First-principles data

Compound & Space group & Theory & Result \\
\hline
CsCl-type CsH & No. 221 & revPBE & hole effective mass (harmonic mean over directions) 0.539 m_e \\
Zr$_3$Si$_3$N$_8$ & No. 146 & GGA-PBEsol & atomic volume 11.6 Å³ per atom \\